r2SCAN+rVV10 gives C15H8F3NO2 in Cc a conduction-band effective mass along c of 2.7 mₑ and a conduction-band effective mass along b of 3.3 mₑ.
r2SCAN predicts that Ti4Ni2C in Fd-3m has a principal EFG component V_zz at the Ni site of -0.14 ×10²¹ V/m², a η of the EFG at Ni of 0.00, a Ni quadrupolar coupling magnitude of 0.529 MHz, a highest zero-field quadrupole resonance frequency of the Ni nuclei of 0.265 MHz and a principal EFG component V_zz at the C site of 0.02 ×10²¹ V/m².